Computed values

Q: What does DFT-PBEsol give for monoclinic GaAlO<sub>3</sub> (uniaxial [100] strain of +0.8%)?
A: The CBM effective mass is 0.31 m₀.

Task: estimate the GLLB-SC result for GaAlN<sub>2</sub> (P3m1) (+1.6% equibiaxial strain in (0001)).
Answer: CBM effective mass 0.25 m₀

Task: estimate the DFT-r2SCAN result for ZrGe<sub>2</sub>SiO<sub>8</sub> (P3m1).
Answer: CBM effective mass 0.55 m₀

Task: estimate the DFT (LDA) result for ZrPCl (P-4m2) (at 0.5 gigapascals).
Answer: CBM effective mass 0.17 m₀

Q: What does DFT-PBEsol give for NASICON-type RbSn<sub>2</sub>P<sub>3</sub>O<sub>12</sub> (uniaxial [0001] strain of -0.8%)?
A: The CBM effective mass is 0.53 m₀.

Q: What does DFT-PBEsol give for Sr<sub>3</sub>Hf<sub>2</sub>PbO<sub>9</sub> (P-3m1)?
A: The CBM effective mass is 0.46 m₀.

Task: estimate the RPBE result for NaSbF<sub>6</sub> (Fm-3m) (+1.6% [110] uniaxial strain, lateral dimensions fixed).
Answer: CBM effective mass 0.96 m₀

Task: estimate the DFT (LDA) result for Ba2TiSnO6 (P4/mmm) (remark: doubtful).
Answer: CBM effective mass 0.64 m₀

Q: What does DFT (LDA) give for SiSn (P3m1) (-1.5% biaxial (0001) strain at constant perpendicular cell length)?
A: The CBM effective mass is 0.20 m₀.

Task: estimate the DFT-r2SCAN result for Al<sub>6</sub>PAs<sub>5</sub> (Cm) (remark: doubtful).
Answer: CBM effective mass 0.32 m₀

Q: What does optB88-vdW give for YScAlN<sub>3</sub> (P3m1)?
A: The CBM effective mass is 0.30 m₀.

Q: What does DFT-r2SCAN give for La<sub>2</sub>LuAlO<sub>6</sub> (C2/m) (+1.6% [001] uniaxial strain, lateral dimensions fixed)?
A: The CBM effective mass is 1.12 m₀.

Q: What does GLLB-SC give for Ge<sub>3</sub>Si<sub>3</sub>N<sub>8</sub> (P31c) (+3% biaxial (0001) strain at constant perpendicular cell length)?
A: The CBM effective mass is 0.35 m₀.

Q: What does DFT-r2SCAN give for YBiAl2O6 (I-42m)?
A: The CBM effective mass is 0.32 m₀.

Q: What does DFT (LDA) give for ScInAlN<sub>3</sub> (P3m1) (-1.5% equibiaxial strain in (10-10))?
A: The CBM effective mass is 0.52 m₀.

In the lab, unstrained TiO2 (anatase, I41/amd) shows an electron mass of 1 m_e (smallest effective mass, slightly oxygen-deficient).
Q: What does GFN1-xTB (tight binding) give for TiO<sub>2</sub>(B) (C2/m) (+2% [010] uniaxial strain, lateral dimensions fixed)?
A: The CBM effective mass is 2.62 m₀.